## NbCo$_2$Cu [Fm$\bar{3}$m], +0.75% biaxial strain in the (001) plane
HSE results
DOS within ~0.2 eV of E$_F$: 0.168 states/eV per atom
avg. Fermi velocity v$_F$: 3.778 10⁵ m/s
E(ε) − E(0): 1.085 meV per atom
mean in-plane normal stress in the tension-positive convention: 1.850 GPa

## Li$_2$HgSiSe$_3$Te [Cm]
r²SCAN results
cell volume per atom: 25.5 Å³ per atom